First-principles data

tetragonal ordered Ge0.5Si0.5S2 (I-4)
functional: HSE06 hybrid DFT
electron effective mass: 1.06 m_e